According to r2SCAN, Al4MoC3 [R-3m, No. 166] has an energy above competing phases of 71 meV/atom, a cohesive energy of 5.52 eV/atom and a states at Fermi level of 0.16 per eV per atom.